DFT-r2SCAN predicts that CrTiHf$_{2}$N$_{4}$ (Pmm2, #25) (biaxially strained by +0.8% in the (100) plane) has a net spin moment of 0.3 μB per atom.

DFT-PBEsol predicts that CuCo$_{5}$MoTa (P4/mmm, #123) has a net spin moment of 0.0 μB per atom.

DFT-PBEsol predicts that Ga$_{6}$Co$_{5}$V (Immm, #71) (biaxially strained by +2% in the (010) plane) has a net spin moment of 0.2 μB per atom.

DFT-r2SCAN predicts that PtCo$_{4}$V$_{2}$GeSi$_{4}$ (I4mm, #107) (under 7.5 GPa) has a net spin moment of 0.3 μB per atom.